Simulation summary

ordered Al0.5Ga0.5P (space group P-4m2, No. 115) | GFN1-xTB (tight binding) | largest normal-mode wavenumber at the simulation cell's Brillouin-zone center 368.2 cm^-1 | ΔE_mix vs. F-43m AlP and F-43m GaP -46.37 meV per atom
3C-carborundum (space group F-43m, No. 216) | GFN1-xTB (tight binding) | largest normal-mode wavenumber at the simulation cell's Brillouin-zone center 712.8 cm^-1 | ΔH_mix from the Fd-3m end members C and Si 27.52 meV per atom
AlBP2 (space group Cm) | PBE | largest normal-mode wavenumber at the simulation cell's Brillouin-zone center 711.6 cm^-1 | ΔE_mix vs. P63mc BP and P63mc AlP 166.4 meV per atom
cubic perovskite caesium magnesium fluoride | PET-MAD-S 1.6 (machine-learned potential) | largest normal-mode wavenumber at the simulation cell's Brillouin-zone center 400.9 cm^-1
ZrSnO4 (space group Pmma, No. 51) | r2SCAN | largest normal-mode wavenumber at the simulation cell's Brillouin-zone center 951.0 cm^-1
K4Ag2NbVS8 (space group F222, No. 22) | SevenNet-l3i5 (machine-learned potential) | largest normal-mode wavenumber at the simulation cell's Brillouin-zone center 452.1 cm^-1 | ΔE_mix vs. Fddd K2AgVS4 and Fddd K2AgNbS4 -0.040 meV per atom
Ge2BiSbTe4Se (space group Cm) | SevenNet-0 (machine-learned potential) | largest normal-mode wavenumber at the simulation cell's Brillouin-zone center 155.7 cm^-1
ordered Zn0.75Cd0.25Te (space group P-43m, No. 215) | PW91 | largest normal-mode wavenumber at the simulation cell's Brillouin-zone center 185.9 cm^-1 | ΔE_mix vs. F-43m ZnTe and F-43m CdTe 8.454 meV per atom
K2TaNbO6 (space group Imm2) | PET-MAD-S 1.6 (machine-learned potential) | largest normal-mode wavenumber at the simulation cell's Brillouin-zone center 867.0 cm^-1 | ΔE_mix vs. Amm2 KNbO3 and Amm2 KTaO3 3.359 meV per atom
Hf4PtS8Te2, sheet | MACE-MPA-0 (machine-learned potential) | largest normal-mode wavenumber at the simulation cell's Brillouin-zone center 326.5 cm^-1
ordered Al0.5In0.5GaO3 (space group Cm, No. 8) | PBEsol | largest normal-mode wavenumber at the simulation cell's Brillouin-zone center 785.1 cm^-1 | ΔE_mix vs. Cm InGaO3 and Cm AlGaO3 49.41 meV per atom
SbAs3P4 (space group P1) | PBE+D3(BJ) | largest normal-mode wavenumber at the simulation cell's Brillouin-zone center 343.3 cm^-1 | ΔE_mix vs. Cmc21 AsP and Cmc21 SbP 10.10 meV per atom